Computed values

| Compound | Case | Method | Remark | Result |
|---|---|---|---|---|
| protolytic cleavage of a ligand from WF6 by CH3CH(CH3)OH yielding W(CH3CH(CH3)O)F5 and HF in the gas phase | - | transition-state theory with Eckart tunneling on PW6B95-D3(BJ)//ωB97X-D3(BJ) | the same calculation in ωB97M-V missed its lab check on rates | log10 rate constant (cm3 molecule-1 s-1, 100 °C, high-P limit) -21.8; log10 rate constant (cm3 molecule-1 s-1, 200 °C, high-P limit) -20.4; log10 rate constant (cm3 molecule-1 s-1, 300 °C, high-P limit) -19.4; log10 rate constant (cm3 molecule-1 s-1, 400 °C, high-P limit) -18.8 |
| single Mg adatom at a close-packed step on vicinal Mo(110) | - | transition-state theory on RPBE with r2SCAN+rVV10's prefactor | the same calculation in r2SCAN+rVV10 missed its lab check on barriers | interlayer mass-transport rate per path, hopping mechanism, downward, at 25 °C 6000 s⁻¹; interlayer mass-transport rate per path, hopping mechanism, downward, at 100 °C 360000 s⁻¹; interlayer mass-transport rate per path, hopping mechanism, downward, at 250 °C 3.9e+07 s⁻¹; interlayer mass-transport rate per path, hopping mechanism, downward, at 400 °C 5.2e+08 s⁻¹ |
| baddeleyite-type HfO2 | O vacancy next to F at the O position, charge -2, spin 1/2, on the O site with 4 Hf at a mean 2.20 Å and the O site with 3 Hf at a mean 2.08 Å, about C1 symmetry, nucleus: Hf with 6 O at 2.06 to 2.27 Å, 3.3 Å from the atom with the most spin | DD-PBE0 on HSE06 geometries | - | spin density integrated over the atom's Voronoi cell 0.080 electrons |
| CNH2 on Ru(10-11) | - | rev-vdW-DF2 | - | sum of net atomic Bader charges over the adsorbate -0.45 e; change in work function due to adsorption of one adsorbate per 0.93 nm² -0.76 eV; highest adsorbate normal-mode frequency (harmonic approximation) 3449 cm^-1 |
| Co(PF3)* dissociation to Co* + PF3* over Si-terminated CoSi2(111) | - | r2SCAN+rVV10//rev-vdW-DF2 | the same calculation in rev-vdW-DF2 missed its lab check; the barrier may be too low, as DFT didn't follow the whole path | activation energy (Ea) relative to the adsorbed reactant state 1.80 eV |
| β-Si3N4 | O interstitial next to Al at the Si position, charge +1, spin 1, about C1 symmetry, nucleus: N with 2 Si at 1.77 to 1.78 Å and 1 Al at 1.88 Å, with the most spin | DFT-HSE06 | - | l = 1 component of the spin population in the atom's PAW sphere 0.445 electrons |
| α-cristobalite SiO2(101) with single silanols (one OH per surface Si) at 4.9 per nm² | reaction O-Hf(NEtMe)3* + HCOOH → O-Hf(NEtMe)2(O2CH)* + HNEtMe (co-reactant's ligand exchange; following O-H* + Hf(NEtMe)4 → O-Hf(NEtMe)3* + HNEtMe; the grafted Hf is bonded to one O and one OH of the surface), 1.63 nm² slab cell | RPBE//r2SCAN+rVV10 | not checked against measurements; other bonds change too | reaction energy ΔE, separated reactants → separated products -1.76 eV; reaction energy from separated reactants to adsorbed products, before desorption -0.70 eV |
| a-SiC:H with 42 at.% H (modeled as Si40C44H60) | reaction Si-H + H2O → Si-OH + H2 of one molecule with one Si-H bond, single site chosen for low TS energy, bond length: 1.49 Å, attacked Si coordination: H 1.49 Å, C 1.86 Å, C 1.90 Å, C 1.92 Å, leaving H coordination: 1 Si | PBE0-D3(BJ) on r2SCAN+rVV10 geometries | the same calculation in r2SCAN+rVV10 missed its lab check on reaction energies; the glass is a bond-switching model | reaction energy ΔE (from the isolated molecule and bare glass, byproduct released as gas, negative if favorable) -0.86 eV |
| otherwise hydrogen-covered silicon (001)-(2×1) surface with SB steps in the rebonded configuration | reaction Br* + H* → HBr(g) (recombinative desorption) at the two atoms of the upper terrace's last dimer (Ge-Br and Ge-H), 4.73 nm² slab cell | r2SCAN+rVV10 | not checked against measurements | reaction energy to the separated products 2.35 eV; ΔE(ads. products), pre-desorption reaction energy 2.05 eV; E_des (product) 0.30 eV |
| bare Cu(111) slab | reaction Hf(NMe2)4 → C8H23HfN4* + H* (by C-H scission; Hf(NMe2)4 = tetrakis(dimethylamido)hafnium) at a full inhibitor layer of diethyl sulfide (bound by Et2S → C4H9S* + ½ H2; 2.7 per nm²), 10 Pa gas pressure, 1.48 nm² cell | transition-state theory on r2SCAN+rVV10 | not checked against measurements; the inhibitors move aside, over an unknown barrier; with estimated vibrations | activation energy of the reaction from the adsorbed state, from the local Arrhenius slope at 250 °C 1.51 eV; log₁₀ of the Arrhenius prefactor for the surface reaction starting from the adsorbed state, in s⁻¹, at 250 °C 9.9; log k (base 10, k in s⁻¹) for the surface reaction from the adsorbed state at 250 °C -4.7; log10 of the reaction probability at 250 °C -17.6 |
| diamond cubic Si | C-vacancy complex, charge +1, spin 1/2, about C3v symmetry, nucleus: Si with 1 C at 1.91 Å and 3 Si at 2.38 to 2.41 Å, 1.91 Å from the atom with the most spin, mean of 3 alike | r2SCAN on HSE06 geometries | sensitive to the k-mesh; the isotropic part lacks core polarization | isotropic HFCC of ²⁹Si 29.6 MHz; ²⁹Si anisotropic HFCC A_aniso (A∥ = A_iso + 2A_aniso) 0.87 MHz |
| 1H-NbS2 monolayer, free-standing, with one top-side S point vacancy and one Y atom | deposited from above, final relaxed position, 47 atoms in the periodic sheet | rev-vdW-DF2 | - | work function of the atom-bearing side 5.16 eV |